Simulation summary

added Tl atom in a-SiO₂, charge state q = +3, electron chemical potential at midgap, average over the cells' most stable sites by HSE06 on r2SCAN geometries (remark: not checked against measurements; a learned potential made the glass) → solution energy (against a free Tl atom) 6.52 eV